rev-vdW-DF2//r²SCAN+rVV10 gives the etch step (*O)SiF3 + COF2(g) → *OCOF + SiF4(g) (COF2 breaking the last Si-O back bond; once the site has reacted with 2 HF) on amorphous SiO2 with 4.1 OH per nm² (at the Si that starts bonded to F at 1.56, F at 1.57, F at 1.57 and O at 1.60 Å, whose 1.60 Å bond breaks, 1.45 nm² cell) (remark: not checked against measurements; one patch of a glass that a learned potential made; one site of one small amorphous model; the surface is metastable, as it has a lower form) an adsorption energy before reaction (negative if bound) of -0.40 eV, a reaction energy (from the separated reactants to the separated products) of -0.21 eV, a reaction energy (from the separated reactants to the separated products, at the best site found) of -0.50 eV and a reaction energy (from the separated reactants to the adsorbed products, before desorption) of -0.45 eV.
HSE06-D3(BJ)//r²SCAN+rVV10 with a CCSD(T) cluster correction gives the etch step (*Si)2(*SiF)SiF + H2O(g) → (*Si)2(*SiF)Si(OH) + HF(g) (H2O replacing F) on Si(100)-(2×1), with one F on each dimer atom (1.18 nm² cell) (remark: not checked against measurements) an adsorption energy before reaction (negative if bound) of -0.53 eV, a reaction energy (from the separated reactants to the separated products) of 0.27 eV, a reaction energy (from the separated reactants to the adsorbed products, before desorption) of -0.17 eV and a desorption energy of the gaseous product of 0.43 eV.